First-principles data

Sr3ZnTaNbO9 (P3m1) was studied in LDA (remark: doubtful: it includes the strain energy of another functional's geometry), where its energy of mixing from Sr3ZnTa2O9 and Sr3ZnNb2O9 in the P-3m1 structure equals -0.323 meV/atom.